{"compound": "gas-phase electron-impact dissociative ionization ScCl3(C2H4) + e⁻ → Cl⁺ + ScCl2(C2H4) + 2e⁻", "method": "ωB97M-V//ωB97X-D3(BJ)", "remark": "not checked against measurements", "thermodynamic threshold energy at 0 K [eV]": 17.50}
{"compound": "CHNH2 adsorbed on Si-terminated ZrSi2(021) (axes c < a < b)", "method": "rev-vdW-DF2", "closest C(ads)–Si(surf) contact [angstrom]": 1.82, "closest C(ads)–Zr(surf) contact [angstrom]": 2.42, "closest N(ads)–Zr(surf) contact [angstrom]": 2.42, "C–H bond length in the adsorbate [angstrom]": 1.09, "C–N bond length in the adsorbate [angstrom]": 1.40, "longest intra-adsorbate N-H bond length [angstrom]": 1.03}
{"compound": "amorphous Al2O3 surface bearing 7.2 OH groups per nm²", "system": "reaction O-H* + WCl5 → O-WCl4* + HCl, 1.11 nm² cell", "method": "optB88-vdW//r²SCAN+rVV10", "remark": "r2SCAN+rVV10 missed its lab check on barriers; a lower path may exist; includes a surface proton's move; one patch of a glass that a learned potential made; the adsorbed molecule has a nearly broken bond; the slab has a lower form", "E_a from the adsorbed state [eV]": 0.73}
{"compound": "monoclinic InGaZnO4", "space_group": "P2/m, no. 10", "system": "F_i defect, Ga and Zn ordered in rows, charge 0, spin 1/2, about Cs symmetry, nucleus: Zn with 4 O at 1.96 to 1.99 Å, 3.53 Å from the atom with the most spin, mean of 2 alike", "method": "HSE06", "net spin within the atom's Voronoi cell [electrons]": 0.004, "N_s↑ − N_s↓ in the atom's PAW sphere [electrons]": -0.002, "PAW-sphere p spin population of the atom [electrons]": -0.001, "d-orbital spin population in the atom's PAW sphere [electrons]": 0.006}
{"compound": "water-solvated [Ru(C6H5O7)(H2O)3] complex", "system": "octahedral, doublet, ligand bound by 1 alcohol O and 2 carboxyl O, protonated at carboxyl O; ligand, in any protonation state: citrate", "method": "B3LYP-D4/C-PCM with 12 explicit outer waters", "mean bond length from Ru to the ligand's alcohol O [Å]": 1.935, "mean Ru–O_carboxyl distance [angstrom]": 2.046, "Ru–water bond distance (avg.) [angstrom]": 2.099, "number of hydrogen bonds accepted from the solute by outer-shell water molecules": 7, "hydrogen-bond number N_HB (donor: outer waters, acceptor: solute)": 5}
{"compound": "aqueous wet-etch step in which water breaks the Si-Br bond of the post-halogen-etch silicon model cluster SiH2(SiH3)-Br", "system": "3 further explicit waters, in pure water, associative path", "method": "PBE0-D3(BJ)/SMD//B3LYP-D4", "remark": "this method missed its lab check; rough, as its top isn't a saddle", "largest free energy barrier at 25 °C measured from the reactants or any preceding minimum [kJ mol⁻¹]": 24.9, "common logarithm of the transition-state theory (TST) rate per bond per second in pure water at 25 °C": 8.4}
{"compound": "anatase (TiO2)", "system": "Sc_Ti defect, in its lowest form at each charge", "method": "HSE06", "remark": "an unsure charge correction; not checked against measurements", "variation in defect formation energy with Fermi level at the top of the valence band, charge state -1, isotropic volume change of +1.5% [meV]": -124, "ΔE_form (+2% biaxial strain, (001) plane, q = -1, E_F at VBM) [meV]": -211, "ΔE_f (q = -1, E_F = E_VBM) at +1% strain under uniaxial stress along [100] [meV]": -41}
{"compound": "o-Hf0.5Zr0.5O2 layer with a TiN(111) electrode on each side", "system": "Zr atom (bonded to 5 O at 2.08 to 2.72 Å and 3 Ti at 2.96 to 3.48 Å; 2.7 Å into the orthorhombic Hf0.5Zr0.5O2 from the electrode's outer plane that the polarization points towards) in a stack", "method": "r²SCAN ΔSCF", "remark": "atoms' shifts narrowly missed their lab check; one small model of the interface; the stack's own moments are left out; a final state screened by an electron from the metal, up to 1 eV under the poorly screened one; the oxide's binding energies are probably too high", "ΔBE (Zr 3d, Fermi-referenced solid minus vacuum-referenced ZrF4 gas) [eV]": -10.15}
{"compound": "bare NiAl(110) surface", "system": "surface Al atom (bonded to 6 Ni and 4 Al, and to N of the adsorbate; 0.1 Å above the adsorbate-free surface's top heavy atom) beside intact adsorbed N2O, coverage 1.08 per nm²", "method": "r²SCAN on r²SCAN+rVV10 geometries", "remark": "at best metastable, as a reacted form is lower", "Bader charge on Al in the ground state [e]": 1.85, "Bader charge of Al with the core hole (hole charge included) [e]": 0.58}
{"compound": "gas-phase electron-impact dissociative ionization SnCl2(OH2) + e⁻ → H2O⁺ + SnCl2 + 2e⁻", "method": "CCSD(T)//ωB97X-D3(BJ)", "remark": "not checked against measurements", "thermodynamic threshold energy at 0 K [eV]": 13.16}
{"compound": "4H-SiC (space group P6₃mc) in which Ga replaces 6.25% of the Si atoms (3.0×10²¹ cm⁻³)", "system": "periodic array of neutral dopants, site beside 4 C (hexagonal), at the undoped r2SCAN lattice, site symmetry 3m, no spin-orbit coupling", "method": "r2SCAN", "remark": "not checked against measurements; another form is close in energy, and other methods may prefer it; its carriers are neither clearly free nor bound", "shift on doping of the fourth-lowest level into which the conduction band edge splits [eV]": 0.507, "spectral weight of the fourth-lowest level into which the conduction band edge splits [%]": 8}
{"compound": "4H-SiC", "system": "B_C defect, 4H polytype, charge +1, spin 1, on the quasi-cubic site of C, about Cs symmetry", "method": "PBEsol on HSE06 geometries", "remark": "such values missed their lab check; the ground state is unsure; not corrected for spin contamination; values under 150 MHz may be the supercell's", "spin-spin contribution to the zero-field splitting D [MHz]": 1826, "absolute value of the rhombic ZFS parameter E (spin-spin part) [MHz]": 30}
{"compound": "arsenic-doped 2H-WSe2 (P63/mmc) at a doping level of 3.2×10²⁰ atoms/cm³ (1% Se-site substitution)", "system": "bulk layered crystal, periodic array of neutral dopants, at the undoped r2SCAN+rVV10 lattice, no spin-orbit coupling", "method": "r²SCAN on r²SCAN+rVV10 geometries", "remark": "not checked against measurements; the sampled k-points may miss some valleys", "Fermi energy below the valence band edge for jellium doping of the pure host to the same hole density [eV]": 0.199}
{"compound": "o-Hf0.5Zr0.5O2(100) on a-SiO2", "system": "O atom (bonded to 1 H at 0.96 Å, 1 Si at 1.67 Å and 1 Zr at 2.32 Å; bonded to the added H; 0.9 Å into the amorphous SiO2 from the interface) at interstitial H (charge +1; 1.4 Å into the amorphous SiO2 from the interface) in a stack", "method": "HSE06", "remark": "one small model of the interface; the alloy is an ordered stand-in", "ground-state O partial charge from intrinsic atomic orbitals [e]": -0.79}
{"compound": "diamond cubic Si", "space_group": "Fd-3m, no. 227", "system": "Sb_Si-C_i, charge 0, Cs symmetry", "method": "HSE06 at r²SCAN's lattice", "mean C–Si distance over 3 neighbors of the defect C atom in a 64-site cell with one k-point [angstrom]": 1.770}
{"compound": "an isolated pair of neutral As and Ta atoms", "system": "lowest electronic state found, classical scattering by the repulsive part of the potential, by centre-of-mass energy", "method": "scalar-relativistic Hartree-Fock", "remark": "not checked against measurements", "transport cross section at 100 eV [Å²]": 4.76, "transport cross section at 300 eV [Å²]": 3.01, "transport cross section at 1000 eV [Å²]": 1.69, "transport cross section at 3000 eV [Å²]": 0.947}
{"compound": "diamond(111), with one H on each top C atom", "system": "reaction C-H* + MoO2Cl2 → C-MoO2Cl* + HCl (ligand exchange on a hydrogen-ended surface), 0.88 nm² cell", "method": "HSE06-D3(BJ)//r²SCAN+rVV10", "remark": "not checked against measurements; its electronic state is in doubt", "adsorption energy before reaction (negative if bound) [eV]": -0.40}
{"compound": "gas-phase reaction [GaCl2(NEtMe)]2 → 2 GaCl2(NEtMe)", "method": "a collision-limit estimate on ωB97M(2)//PBE0-D3(BJ)", "remark": "not checked against measurements", "log10 of an upper bound on the high-pressure rate constant in s⁻¹ at 200 °C": -5.5, "log10 of an upper bound on the high-pressure rate constant in s⁻¹ at 300 °C": -0.8, "log10 of an upper bound on the high-pressure rate constant in s⁻¹ at 400 °C": 2.4}
{"compound": "the second transition state in the aqueous cleavage of the Si-H bond of Si(NH2)3-H (a cluster model of hydrogen-rich nitride or polysilazane) by OH⁻", "system": "3 further explicit waters, etchant at 1 mol/L, associative path; at this point: Si-H breaks", "method": "B3LYP-D4/C-PCM", "Si–H distance to the leaving group [angstrom]": 2.307, "imag. freq. (abs. value) [1/cm]": 358}
{"compound": "Al solute at the (11-22)[1-100] STGB in hcp Ru", "system": "substituting for Ru, 1.06 solute atoms per nm²", "method": "PBEsol + Landauer transport", "remark": "the same calculation in r2SCAN missed its lab check on pure metals' clean boundaries; may not be converged", "segregation-induced change in GB specific resistance [fΩ m²]": 0.094, "RA [fΩ m²]": 0.487, "mean probability of electron backscattering at the interface [%]": 44.9, "Landauer conductance per unit area [×10¹⁵ S/m²]": 0.9213}
{"compound": "gas-phase electron-impact dissociative ionization InCl2(OSiH3) + e⁻ → SiH3O⁺ (rearranged) + InCl2 + 2e⁻", "method": "CCSD(T)//ωB97X-D3(BJ)", "remark": "not checked against measurements", "thermodynamic threshold energy at 0 K [eV]": 9.95}
{"compound": "gas-phase electron-impact dissociative ionization Ti(SiH3)Cl3 + e⁻ → Cl⁺ + Ti(SiH3)Cl2 + 2e⁻", "method": "r²SCAN-D4//ωB97X-D3(BJ)", "remark": "not checked against measurements", "thermodynamic threshold energy at 0 K [eV]": 17.57}
{"compound": "amorphous In-Ga-Zn oxide (In:Ga:Zn = 3:1:2)", "system": "In atom (bonded to 6 O at 2.10 to 2.30 Å), defect-free, quenched sample 7", "method": "HSE06 on r²SCAN geometries", "remark": "such values missed their lab check, which had only other elements; a learned potential made the glass", "nuclear quadrupole interaction constant C_Q(¹¹⁵In) [MHz]": 165}
{"compound": "reaction of adsorbed TiCl4 with adsorbed AlH2 to give adsorbed AlH2Cl and adsorbed TiCl3 on Al-terminated γ-TiAl(110)", "method": "r²SCAN+rVV10//rev-vdW-DF2", "remark": "the same calculation in rev-vdW-DF2 missed its lab check; the slab's lower magnetic state isn't used", "barrier height from the separately adsorbed reactants [eV]": 0.40}